rutile-type TiO2 with 2 Y and 1 W substituted on the Ti sublattice per 16-formula-unit cell, lowest arrangement found, stress-free, space group P1, the ideal rutile cell's axes a ≤ b, single domain at 0 K and fixed strain by DFT (PBEsol) (remark: the same calculation in r2SCAN+rVV10 missed its lab check; the rutile cell can't hold a distortion that may lower it; the cell is polar, so this may be a frozen ferroelectric's response; undoped rutile TiO2 comes out much too soft) -> dielectric constant along b between fields of ±1 MV/cm 170, polarization change ΔP along b under a field of 1 MV/cm applied in the stiffer sense 11.61 μC/cm², energy storage density at 1 MV/cm along b, in the stiffer direction 5.62 J/cm³, P_ind along b at 1 MV/cm (softer field polarity) 18.26 μC/cm², stored energy density U under an electric field of 1 MV/cm in the more polarizable sense along b 9.37 J/cm³
La–K co-substituted SrHfO3 perovskite, 1 La + 1 K on Sr sites in a 8-f.u. cell, lowest arrangement found, stress-free, space group Pm, pseudocubic axes a ≤ b ≤ c, single domain at 0 K and fixed strain by DFT-LDA (remark: not checked against measurements) -> dielectric constant along b between fields of ±1 MV/cm 29.0, P(1 MV/cm) − P(0) along b 2.48 μC/cm², stored energy density ∫E dP from 0 to 1 MV/cm along b 1.24 J/cm³
Ruddlesden-Popper phase Sr4Ti3O10 with 4 Ba substituted for Sr in a cell of 2 formula units, lowest arrangement found, stress-free, space group Fmm2, the ideal Ruddlesden-Popper cell's axes a ≤ b, single domain at 0 K and fixed strain by r²SCAN+rVV10 with PBEsol's Born charges and ε∞ (remark: this method missed its lab check; functionals disagree on whether it's polar; seems to include a switch that may be irreversible; the cell is polar, so this may be a frozen ferroelectric's response) -> dielectric constant along b between fields of ±1 MV/cm 202, polarization change ΔP along b under a field of 1 MV/cm applied in the stiffer sense 8.12 μC/cm², energy storage density at 1 MV/cm along b, in the stiffer direction 3.40 J/cm³, P_ind along b at 1 MV/cm (softer field polarity) 27.46 μC/cm², stored energy density U under an electric field of 1 MV/cm in the more polarizable sense along b 3.55 J/cm³
perovskite-phase BaTiO3 with Sr occupying 1 of the Ba sites and Hf occupying 1 of the Ti sites in 8 formula units, one quasi-random cell, stress-free, space group R3m, pseudocubic axes a ≤ b ≤ c, single domain at 0 K and fixed strain by r²SCAN+rVV10 with PBEsol's Born charges and ε∞ (remark: this method missed its lab check; the cell is polar, so this may be a frozen ferroelectric's response) -> relative permittivity ε_r in the c direction from the D–E chord between ±1 MV/cm 45.9, field-induced polarization at 1 MV/cm along c (stiffer field polarity) 3.46 μC/cm², electrostatic energy density stored under a c-axis field of 1 MV/cm in the stiffer sense 1.68 J/cm³, induced polarization at 1 MV/cm in the softer direction along the c axis 4.49 μC/cm², ESD at 1 MV/cm (along c, softer polarity) 2.38 J/cm³
rutile TiO2/HfO2 (100) superlattice, 7 and 1 cation planes in turn, stress-free, space group P2/m, the ideal rutile cell's axes, single domain at 0 K and fixed strain by r²SCAN+rVV10 with PBEsol's Born charges and ε∞ (remark: this method missed its lab check; the rutile cell can't hold a distortion that may lower it; functionals disagree on whether it's polar; undoped rutile TiO2 comes out much too soft) -> ε_r (E ⊥ layers, between ±1 MV/cm) 132, change in cross-plane polarization from 0 to 1 MV/cm 11.58 μC/cm², volumetric energy density on charging to 1 MV cm⁻¹ perpendicular to the layer planes 5.58 J/cm³